DFT results

rock salt TiN, (001) slab, t_film = 6.3 Å / DFT (LDA) / near-Fermi-level density of states (DOS, window half-width ≈ 0.2 eV): 0.383 states/eV per atom
VSiC2 (R3m), (11-20) slab, t_film = 6.2 Å / DFT-PBEsol / near-Fermi-level density of states (DOS, window half-width ≈ 0.2 eV): 0.342 states/eV per atom